crystal  symmetry  method  total magnetic moment per atom [μB/atom]
Nb<sub>2</sub>CuSi<sub>2</sub>  Immm, orthorhombic  r2SCAN meta-GGA  0.00
CsHgIn6  P4/mmm  r2SCAN meta-GGA  0.00
Ba2HgS3  Pnma  r2SCAN+rVV10  0.00
Ba2La2O5  Cmce  HSE06 hybrid DFT  0.00
Tl4SiS4  P21/c  HSE06 hybrid DFT  0.00
Ca<sub>4</sub>Te<sub>3</sub>S  P4/mmm, tetragonal  r2SCAN+rVV10  0.00
SrGe<sub>2</sub>O<sub>3</sub>  Cmcm, orthorhombic  r2SCAN+rVV10  0.00
MgNi<sub>2</sub>Sn  Fm-3m, cubic  r2SCAN meta-GGA  0.00
Sr<sub>2</sub>Ag<sub>3</sub>In  Cm, monoclinic  revTPSS  0.00
HfPdCuIn  F-43m, cubic  DFT (PBEsol)  0.00
ZrNbSi  I4/mmm, tetragonal  r2SCAN meta-GGA  0.00
HfNb<sub>2</sub>C<sub>2</sub>  Immm, orthorhombic  r2SCAN meta-GGA  0.00
cubic PbTiO3  Pm-3m  r2SCAN+rVV10  0.00
Ni5Pt4  I4/mmm  r2SCAN meta-GGA  0.65
PbPo  Fm-3m  r2SCAN+rVV10  0.00
ScNbGaC  P6<sub>3</sub>mc, hexagonal  r2SCAN meta-GGA  0.00